1. Au2K3 [#71]: r2SCAN meta-GGA first-neighbor distance r(Au–Au) 2.81 Å, nearest-neighbour bond length d(K–Au) 3.40 Å
2. AuBr4Hg [#15]: r2SCAN+rVV10 nearest-neighbour bond length d(Au–Br) 2.56 Å, nearest-neighbour bond length d(Hg–Br) 2.67 Å
3. CsCu2RbS2 [#11]: r2SCAN+rVV10 nearest-neighbour bond length d(Cu–S) 2.14 Å, nearest-neighbour bond length d(Rb–S) 3.32 Å, nearest-neighbour bond length d(Cs–S) 3.46 Å
4. Fe2Te3Ti [#11]: r2SCAN+rVV10 first-neighbor distance r(Fe–Fe) 2.46 Å, nearest-neighbour bond length d(Fe–Te) 2.59 Å, nearest-neighbour bond length d(Ti–Te) 2.77 Å
5. B6Co21W2 [#225]: r2SCAN meta-GGA nearest-neighbour bond length d(Co–B) 2.06 Å, first-neighbor distance r(Co–Co) 2.32 Å, nearest-neighbour bond length d(W–Co) 2.38 Å
6. Ga4Mg3Zn [#12]: r2SCAN meta-GGA first-neighbor distance r(Ga–Ga) 2.54 Å, nearest-neighbour bond length d(Zn–Ga) 2.57 Å, nearest-neighbour bond length d(Mg–Ga) 2.75 Å, nearest-neighbour bond length d(Mg–Zn) 2.78 Å
7. FeSc2Zr [#44]: r2SCAN meta-GGA nearest-neighbour bond length d(Zr–Fe) 2.53 Å, nearest-neighbour bond length d(Sc–Fe) 2.64 Å
8. Mn4PtZr5 [#123]: r2SCAN meta-GGA nearest-neighbour bond length d(Zr–Pt) 2.88 Å, nearest-neighbour bond length d(Zr–Mn) 2.89 Å
9. KMnAlO4 [P2/m]: r2SCAN+U nearest-neighbour bond length d(Mn–O) 1.90 Å, nearest-neighbour bond length d(Al–O) 1.91 Å, nearest-neighbour bond length d(K–O) 2.69 Å
10. Ac2Ce3LaN6 [#12]: r2SCAN meta-GGA nearest-neighbour bond length d(Ce–N) 2.49 Å, nearest-neighbour bond length d(La–N) 2.67 Å, nearest-neighbour bond length d(Ac–N) 2.71 Å
11. Ir2Ni2V [#12]: r2SCAN meta-GGA first-neighbor distance r(Ni–Ni) 2.53 Å, nearest-neighbour bond length d(V–Ni) 2.56 Å, nearest-neighbour bond length d(Ni–Ir) 2.57 Å
12. C13H8N2O5 [#2]: r2SCAN+rVV10 nearest-neighbour bond length d(C–H) 1.08 Å, nearest-neighbour bond length d(C–O) 1.22 Å, nearest-neighbour bond length d(O–N) 1.22 Å, first-neighbor distance r(C–C) 1.38 Å